Simulation summary

CuBe [P4/nmm] by GGA-PBEsol → E_form -0.06 eV/atom
PdPtSe2 [R3m] by rev-vdW-DF2 → E_form -0.23 eV/atom
TiMnB4 [P6/mmm] by r2SCAN meta-GGA → E_form -0.72 eV/atom
Sr3Ir [Cmcm] by optB86b-vdW → E_form -0.19 eV/atom
Zn2InOF5 [Cmmm] by r²SCAN+rVV10 → E_form -2.49 eV/atom
Ba2PdTiO5 [P4/mmm] by r²SCAN+rVV10 → E_form -2.78 eV/atom
GaSiP2ON5 [P1] by r2SCAN meta-GGA → E_form -0.96 eV/atom
YAl3N4 [P63mc] by r2SCAN meta-GGA → E_form -1.53 eV/atom
CuNi3O4 [I4/mcm] by r²SCAN+U+rVV10 → E_form -1.10 eV/atom
W4Re8Al8Si15Bi4Sb [I4/mmm] by r2SCAN meta-GGA → E_form -0.37 eV/atom
NaCaCu2O4 [I4/mmm] by r2SCAN meta-GGA → E_form -1.48 eV/atom
inverse spinel Fe3O4 by r2SCAN meta-GGA → E_form -1.64 eV/atom [experiment: formation enthalpy = -1118.4 kJ/mol (magnetite, α, 298 K)]
ScZrTc2 [Fm-3m] by GGA-PBEsol → E_form -0.20 eV/atom
BiInS2 [I-42d] by r²SCAN+rVV10 → E_form -0.38 eV/atom
bcc Li by r2SCAN meta-GGA → E_form 0.00 eV/atom
Sr2LaTa3O11 [Pn-3] by PBE0 → E_form -3.08 eV/atom